compound & system & theory & remark & vibrational frequency in the harmonic approximation [cm^-1] \\
\hline
otherwise H-covered Si(001)-2×1 & band of the Si-H stretch of SiH bonded to Ge and two Si (one mode per cell) at the reacting site after the step SiH4(g) → SiH3* + H* (at the two atoms of one dimer (bare Si and bare Ge)), 2.4 nm² cell & PBEsol & the product may have lower forms & 2094 \\
α-cristobalite SiO2(101) with 4.9 single silanols per nm² & band of the Si-O stretch of OH bonded to Si (the lower in wavenumber of 2 such; one mode per cell) at the reacting site after the step O-SiH3* + H2O → O-SiH2(OH)* + H2 (earlier: SiH3(NiPr2) binds at O-H and loses NiPr2 as HNiPr2), 1.6 nm² cell & rev-vdW-DF2 & such values missed their lab check in r2SCAN+rVV10; the product may have lower forms & 835 \\